Computed values

SrIn₂ (P6₃/mmc) was studied in phonons alone in r2SCAN, at 300 K, where its r2SCAN electron mean free path at 300 K equals 32.5 nm. TiNb₂Au₂ (I4mm) was studied in phonons alone in r2SCAN, at 300 K, where its r2SCAN electron mean free path at 300 K equals 5.3 nm. B19 WIr was studied in phonons alone in r2SCAN, at 300 K, where its r2SCAN electron mean free path at 300 K equals 7.8 nm. LiNi₂Si (Fm3̄m) was studied in phonons alone in r2SCAN, at 300 K, where its r2SCAN electron mean free path at 300 K equals 13.7 nm.